Calculated properties

AgAu4Zn2Al in R-3m, no. 166 by r2SCAN meta-GGA => ħω_p (intraband, unscreened) 8.50 eV, minimum principal-axis bare plasma energy ħω_p,min 7.88 eV, negative of the ratio of the real to the imaginary part of the permittivity at 633 nm 0.94, absorptance averaged over the solar spectrum in the opaque limit 20 %, visible transmittance T_vis at a film thickness of 10 nm 24 %, spectral width of the hyperbolic regime 0.00 eV
PbAmI4 in C2/m, no. 12 by r²SCAN+rVV10 => electron effective mass along b 0.24 mₑ, m_e* (13° from c*) 0.80 mₑ, electron m* at 13° relative to the a axis 2.1 mₑ